Crystal	Space group	Case	Functional	Remark	Isotropic ⁶⁹Ga hyperfine coupling a [MHz]	Axial ⁶⁹Ga hyperfine coupling b (A∥ = a + 2b) [MHz]
alpha-gallium nitride	-	Sc-for-Ga substitution adjacent to a Fe-for-Ga substitution (Sc_Ga–Fe_Ga), charge +1, spin 2, about C1 symmetry, nucleus: Ga with 4 N at 1.93 to 2.00 Å, 3.18 Å from the atom with the most spin	hybrid DFT (HSE06)	the isotropic part lacks core polarization	17.3	1.50
zinc-blende gallium phosphide	F-43m, cubic	Si-for-Ga substitution adjacent to a N-for-P substitution (Si_Ga–N_P), charge 0, spin 1/2, about Cs symmetry, nucleus: Ga with 1 N at 2.12 Å and 3 P at 2.39 to 2.41 Å, 3.29 Å from the atom with the most spin	DD-PBE0 on HSE06 geometries	probably depends on the cell's size; rough, as it's sensitive to the k-mesh; the isotropic part lacks core polarization	197	7.82
monoclinic gallium oxide	-	O vacancy adjacent to a Ca-for-Ga substitution (V_O–Ca_Ga), charge +3, spin 1, on the Ga site with 4 O at a mean 1.84 Å and the O site with 3 Ga at a mean 1.91 Å, about C1 symmetry, nucleus: Ga with 6 O at 1.92 to 2.07 Å, 2.07 Å from the atom with the most spin, mean of 2 alike	r²SCAN on HSE06 geometries	the isotropic part lacks core polarization; in a test radical the isotropic part was over 25% off the all-electron value	-24.5	-0.31
zinc-blende gallium arsenide	F-43m, cubic	Si-for-Ga substitution adjacent to an O-for-As substitution (Si_Ga–O_As), charge -1, spin 1/2, about Cs symmetry, nucleus: Ga with 4 As at 2.44 to 2.46 Å, 4.37 Å from the atom with the most spin, mean of 2 alike	hybrid DFT (HSE06)	this charge is never the stable one; the isotropic part lacks core polarization	80.3	2.48